First-principles data

PBEsol gives NbAgIn2 in #123 a density of states within about 0.4 eV of the Fermi energy of 0.400 states/eV per atom.